Crystal	Symmetry	Functional	Formation energy [eV per atom]	experiment
paraelectric SbSI	Pnma	r2SCAN0	-0.36	SbSI (phase not stated): formation enthalpy -25.4 kcal/mol (vapour pressure measurement)